{"compound": "HfO2", "space_group": "Pca21", "system": "Mg on Hf's site next to Ta on Hf's site, charge 0, spin 1/2, about C1 symmetry, nucleus: Ta with 7 O at 1.86 to 2.22 Å, part of the defect, 3.49 Å from the atom with the most spin", "method": "HSE06", "remark": "transition-metal guests' couplings missed their lab check; this charge is never the stable one; the PAW potential made test molecules' isotropic parts too large; the electron may be partly the host's own; the isotropic part lacks core polarization; in a test radical the isotropic part was over 25% off the all-electron value", "isotropic ¹⁸¹Ta hyperfine coupling a [MHz]": -0.73}